According to r2SCAN+rVV10, quasi-harmonic to first order, Nb3Te2 (niobium telluride) (No. 139) has a mode-averaged Grüneisen parameter at room temperature calculated with the r²SCAN functional of 0.79.